DFT results

[r2SCAN ΔSCF on r2SCAN+rVV10 geometries] hydroxyl-terminated α-Al2O3(0001) at a bridging OH coverage of 15.3 nm⁻², Br atom (in AlBr; bonded to Al) of the adsorbed product of the step O-H* + O-AlBr2* → (O)2AlBr* + HBr (earlier: AlBr3 monomer binds at O-H and loses Br as HBr), surface concentration Γ = 0.73 nm⁻² (remark: its lab check passed, but had no case like this; the product may have lower forms): binding energy E_b of the bromine 3d5/2 level with respect to the vacuum level of the surface without adsorbates (calibrated to one measured line) = 73.24 eV